Calculated properties

* Nb₄SiTe₄(110) (Pbam): r²SCAN+rVV10 surface energy 0.16 J/m²
* Pt₁₅AlSn₄ (P4/mmm): r²SCAN net moment 0.00 μB per atom
* YSbSe3 (Pnma): HSE06+D3 net moment 0.00 μB per atom
* KYS₂ (R3̄m), P atom occupying a S lattice site (P(S)): the study of a defect (r²SCAN+rVV10, against HSE06's band edges) defect's formation energy in mid-gap, under the growth that favours it 1.33 eV, peak energy of the acceptor's emission 1.35 eV, defect's classical barrier to capture 0.76 eV
* calcium ferrate(IV) (Pnma), (010)-oriented surface, sites: 1: RPA, on RPBE's structures adsorption energy of H in the RPA -1.77 eV
* NaAlTe₂(110) (I4/mcm): r²SCAN (remark: may be polar) surface energy 0.68 J/m²
* sulphotsumoite (Bi₃Te₂S): r²SCAN with spin-orbit coupling band gap by r2SCAN with spin-orbit coupling 0.06 eV
* Y₄GeN₃ (P6₃/mmc): r²SCAN volume 16.9 Å³ per atom